Compound  Space group  Case  Method  Remark  Surface energy [J/m²]
Pb$_2$CdSeTe$_2$  C2/m, no. 12  (110) facet, 4.2 Å slab  r²SCAN  -  0.24
RhCo$_8$  I4/mmm, no. 139  (100) facet, 7.5 Å slab  SevenNet-0 (machine-learned potential)  -  2.57
La$_2$SbSe  R$\bar{3}$m, no. 166  (11$\bar{2}$0) facet, 6.6 Å slab  vdW-DF-cx  doubtful: it includes the strain energy of another functional's geometry  1.15
Cs$_2$KIrF$_6$  Fm$\bar{3}$m, no. 225  (110) facet, 6.4 Å slab  r2SCAN+SOC  -  0.38
PtAu$_3$  Pmmm, no. 47  (110) facet, 7.0 Å slab  HSE06  doubtful: it includes the strain energy of another functional's geometry  1.00
BaAg$_2$SiSe$_2$Te$_2$  C2, no. 5  (100) facet, 7.3 Å slab  r2SCAN+rVV10+SOC  doubtful: it includes the strain energy of another functional's geometry  0.37
RhPt$_4$  R$\bar{3}$m, no. 166  (0001) facet, 11.2 Å slab  SOGGA  doubtful: it includes the strain energy of another functional's geometry  1.92
LaNb$_2$O$_6$  C2/m, no. 12  (110) facet, 14.7 Å slab  r²SCAN  doubtful: the reference from which the result counts may be unsound  0.70
SrHOBr  P6$_3$mc, no. 186  (11$\bar{2}$0) facet, 6.2 Å slab  WC  -  0.50
BaPdIn  P$\bar{6}$2m, no. 189  (10$\bar{1}$0) facet, 6.7 Å slab  PBEsol  -  0.66
Ti4GeC2Bi  P-6m2  (11-20) surface, 6.3 Å film  r²SCAN  -  1.80
Sc$_6$Sn$_2$O  P$\bar{3}$m1, no. 164  (0001) facet, 20.4 Å slab  r2SCAN+D3(BJ)-ATM  -  1.47
BaCuBiTe$_3$  P2$_1$/m, no. 11  (010) facet, 8.8 Å slab  r²SCAN  -  0.33
Ag2HgGeSe2Te2  Fmm2  (110) surface, 15.3 Å film  PBEsol  -  0.25
UReB4  Cmmm  (010) surface, 9.3 Å film  PBEsol  -  3.04
TaAu$_2$Cu  P4mm, no. 99  (110) facet, 4.1 Å slab  r2SCAN+SOC  doubtful: it includes the strain energy of another functional's geometry  1.67
InGa$_2$Sb$_3$  Cmc2$_1$, no. 36  (110) facet, 4.3 Å slab  MACE-MPA-0 (machine-learned potential)  -  0.35
CoTi$_2$Si$_2$  P4/mbm, no. 127  (100) facet, 8.8 Å slab  HSE06  doubtful: it includes the strain energy of another functional's geometry  2.55
MgY$_2$Cu$_2$  P4/mbm, no. 127  (100) facet, 11.4 Å slab  SCAN+rVV10  doubtful: it includes the strain energy of another functional's geometry  1.45
Pt$_2$Ni$_3$  I4/mmm, no. 139  (110) facet, 3.8 Å slab  HSE06  doubtful: it includes the strain energy of another functional's geometry  1.85
Hf$_5$Ru$_4$In  P4/mmm, no. 123  (110) facet, 9.0 Å slab  r²SCAN  -  2.13
Sc$_3$Zr$_2$Co$_2$  C2/m, no. 12  (001) facet, 7.4 Å slab  HSE06  doubtful: it includes the strain energy of another functional's geometry  1.55
Sr2TiPtO6  I4/m  (100) surface, 11.0 Å film  HISS  doubtful: it includes the strain energy of another functional's geometry  1.49
MgZrRhIn  F$\bar{4}$3m, no. 216  (110) facet, 9.3 Å slab  PBEsol  -  1.54